Task: estimate the r2SCAN on HSE06 geometries result for Mg on Hf's site next to S on O's site in monoclinic HfO2 [P21/c] (charge -1, spin 1/2, on the O site with 3 Hf at a mean 2.08 Å, about C1 symmetry, nucleus: Hf with 6 O at 2.04 to 2.23 Å and 1 S at 2.75 Å, 2.75 Å from the atom with the most spin) (remark: this charge is never the stable one).
Answer: net spin on the atom (in its Voronoi cell) 0.048 electrons

Q: What does HISS + one-dimensional multiphonon theory with HSE06 coupling give for a Ru interstitial in 4H-carborundum [P6_3mc] (spin state with total moment 1 μB for defect charge -1 and 0 μB for defect charge -2) (remark: the carrier changes its orbital on the way; such values missed their lab check badly, and real capture can be far faster)?
A: The direct multiphonon capture cross-section at 300 K (electron capture at charge -1) is 7.4e-17 cm².